GGA-PBEsol run on monoclinic Si₂CO₆ (C2), under biaxial strain of +1.5% in the (001) plane finished: lowest zone-center optical phonon frequency (negative if imaginary) = 124.8 cm^-1, mean electronic dielectric constant ε∞ = 2.766, isotropically averaged refractive index n(λ → ∞) = 1.663
rVV10 run on monoclinic C₃H₆N₂S (P2₁/c) (remark: doubtful: the cells may differ in a second way, such as a distortion that only some of them made, so their differences needn't come from the stated change) finished: lowest zone-center optical phonon frequency (negative if imaginary) = -43.32 cm^-1
SevenNet-0 (machine-learned potential) run on tetragonal Ti₄Fe (I4/m) finished: lowest zone-center optical phonon frequency (negative if imaginary) = 101.0 cm^-1
MACE-MPA-0 (machine-learned potential) run on tetragonal BAl₄P₄As (I-4) finished: lowest zone-center optical phonon frequency (negative if imaginary) = 134.2 cm^-1
GGA-PBEsol run on orthorhombic RuVMo₂N₂ (Amm2) finished: lowest zone-center optical phonon frequency (negative if imaginary) = -96.95 cm^-1
PET-OMat-S (machine-learned potential) run on tetragonal Sr₂Ag₂MgO₂Se₂ (I4/mmm) finished: lowest zone-center optical phonon frequency (negative if imaginary) = 41.40 cm^-1
rVV10 run on triclinic C₇H₉NO₂S (P1), pressure: 2 GPa (remark: doubtful: the cell isn't fully relaxed) finished: lowest zone-center optical phonon frequency (negative if imaginary) = 47.45 cm^-1
PET-OMat-S+D3(BJ) (machine-learned potential) run on triclinic C₁₀H₁₈Br₂N₄S₂Sn (P-1) finished: lowest zone-center optical phonon frequency (negative if imaginary) = 33.41 cm^-1
SevenNet-l3i5 (machine-learned potential) run on orthorhombic PdAg₂CuSn₂ (Immm) finished: lowest zone-center optical phonon frequency (negative if imaginary) = 50.49 cm^-1
GGA-PBEsol run on tetragonal Ti₂TaNbNi₂Ga₁₀ (I4/mmm) finished: lowest zone-center optical phonon frequency (negative if imaginary) = 31.08 cm^-1
SevenNet-0 (machine-learned potential) run on tetragonal ZrNi₅As (P4/mmm) finished: lowest zone-center optical phonon frequency (negative if imaginary) = 115.4 cm^-1
PET-OMat-S (machine-learned potential) run on tetragonal Pb₃Hf₂S₇ (I4/mmm) finished: lowest zone-center optical phonon frequency (negative if imaginary) = -104.5 cm^-1
PET-OMAD-S (machine-learned potential) run on orthorhombic Zn₂PSb₃ (Cmc2₁) finished: lowest zone-center optical phonon frequency (negative if imaginary) = 24.91 cm^-1
PET-OMat-S (machine-learned potential) run on hexagonal Zr₆PdSe₂ (P-62m) finished: lowest zone-center optical phonon frequency (negative if imaginary) = 85.06 cm^-1
PET-MAD-S 1.6+D3(BJ) (machine-learned potential) run on K2Na2PoS (P4/nmm) finished: lowest zone-center optical phonon frequency (negative if imaginary) = 31.81 cm^-1
PET-OMAD-S (machine-learned potential) run on BaAl4 (I4/mmm), -1.5% biaxial strain in the (001) plane finished: lowest zone-center optical phonon frequency (negative if imaginary) = 81.25 cm^-1
PET-OMat-S (machine-learned potential) run on cubic TaPdCuIn (F-43m) finished: lowest zone-center optical phonon frequency (negative if imaginary) = 116.6 cm^-1
HSE run on trigonal MoCr₃Al₂C₂ (P3m1) finished: lowest zone-center optical phonon frequency (negative if imaginary) = 99.75 cm^-1
SevenNet-l3i5 (machine-learned potential) run on monoclinic Sn₄Cd₂S₃Te₃ (P2/m) finished: lowest zone-center optical phonon frequency (negative if imaginary) = -109.6 cm^-1
r²SCAN+D3(BJ) run on triclinic C₁₈H₁₄O₂S₂ (P-1), pressure: 1 GPa finished: lowest zone-center optical phonon frequency (negative if imaginary) = 59.83 cm^-1
PET-MAD-S 1.6 (machine-learned potential) run on Hf2AuAs4 (P-4m2) finished: lowest zone-center optical phonon frequency (negative if imaginary) = 28.58 cm^-1
PET-OMat-S (machine-learned potential) run on trigonal Ba₂CN₂H₂ (P-3m1) finished: lowest zone-center optical phonon frequency (negative if imaginary) = 35.70 cm^-1
GGA-PBEsol run on tetragonal NbFeIr₂ (P4/mmm) finished: lowest zone-center optical phonon frequency (negative if imaginary) = 120.3 cm^-1
r²SCAN run on tetragonal AgCuZnSiTe₄ (I-4) finished: lowest zone-center optical phonon frequency (negative if imaginary) = 43.04 cm^-1